First-principles data

Formula  System  Theory  Remark  Energy required for removal at the least strongly held site found, any ligands being taken from the surface [eV]
H-passivated Ge(110), one H per top Ge, with 1.5 nm⁻² O added by adsorption  removal of one surface atom as GeO(g), 1.36 nm² cell  HSE06//r²SCAN+rVV10  not checked against measurements; an upper bound  3.48
4H-SiC(000-1), with one H on each top C atom, after adsorbing 6.1 O per nm²  removal of one surface atom as Si(g), 0.98 nm² cell  rev-vdW-DF2//r²SCAN+rVV10  not checked against measurements; a rebuilt layer, which a real surface needn't reach; an upper bound; on the hexagonally stacked one of this polytype's two terraces; this coverage is unstable against its neighbours, or a lower structure was missed  9.64
GaN (10-10) slab, F-capped at every top Ga and H-capped at every top N, with 8.1 HF/nm² adsorbed  removal of one surface atom as NH3(g), 0.99 nm² cell  RPBE//r²SCAN+rVV10  not checked against measurements; a rebuilt layer, which a real surface needn't reach; an upper bound  0.59